Computed values

r2SCAN + transition-state theory with a kT/h prefactor run on O₂Si≡Si• centre near the SiO2/Si(001) interface, model 2, 0.9 Å into the amorphous SiO2 from interface 1, total charge 0, reaction: Si-H + HCl → Si-Cl + H2 (remark: one path at one site in one model; not checked against measurements) finished: log10 of the forward rate constant (s⁻¹) from the ZPE-corrected barrier at 125 °C = -4.4, log10 of the forward rate constant (s⁻¹) from the ZPE-corrected barrier at 400 °C = 2.9, common logarithm of the zero-point-corrected back-reaction rate in s⁻¹ at 125 °C = -3.9, common logarithm of the zero-point-corrected back-reaction rate in s⁻¹ at 400 °C = 3.2
RPBE + transition-state theory with a kT/h prefactor run on carbon dangling bond back-bonded to three silicon atoms near the interface of Al2O3 with the (0001) face of 4H-SiC, 1.0 Å into the 4H-SiC from interface 2, the C face, (000-1), of 4H-SiC against Al2O3, total charge 0, reaction: C-H → bare C + H in a nearby bond (remark: one path at one site in one model; the same calculation in HSE06 missed its lab check) finished: log10 of the forward rate constant (s⁻¹) from the ZPE-corrected barrier at 125 °C = -22.0, log10 of the forward rate constant (s⁻¹) from the ZPE-corrected barrier at 400 °C = -7.5
HISS + transition-state theory with a kT/h prefactor run on an O vacancy near the interface of amorphous HfO2 on amorphous Al2O3, 5.0 Å into the amorphous Al2O3 from interface 1, total charge 0, reaction: the O vacancy + H2 → 2 H on its cations (remark: one path at one site in one model; may include a change elsewhere in the stack; not checked against measurements) finished: log10 of the forward rate constant (s⁻¹) from the ZPE-corrected barrier at 125 °C = 9.8, log10 of the forward rate constant (s⁻¹) from the ZPE-corrected barrier at 400 °C = 11.3, common logarithm of the zero-point-corrected back-reaction rate in s⁻¹ at 125 °C = -31.3, common logarithm of the zero-point-corrected back-reaction rate in s⁻¹ at 400 °C = -13.0
HISS + transition-state theory with a kT/h prefactor run on regular Al–O bond near the interface between amorphous InGaZn4O7 and amorphous Al2O3 on top of it, 1.3 Å into the amorphous Al2O3 from interface 2, total charge 0, reaction: among the atoms of Al-O + HF, a step that breaks Ga-O, In-O, Zn-F, Zn-O, O-Al, O-H, Al-O and Al-O and forms In-O, Zn-O, O-Al, O-H, O-Al, Al-O, Al-F and Al-F (remark: one path at one site in one model; a more direct path may be much lower; more than one step, with one saddle converged; not checked against measurements) finished: log10 of the forward rate constant (s⁻¹) from the ZPE-corrected barrier at 125 °C = -8.9, log10 of the forward rate constant (s⁻¹) from the ZPE-corrected barrier at 400 °C = 0.3, common logarithm of the zero-point-corrected back-reaction rate in s⁻¹ at 125 °C = -1.4, common logarithm of the zero-point-corrected back-reaction rate in s⁻¹ at 400 °C = 4.7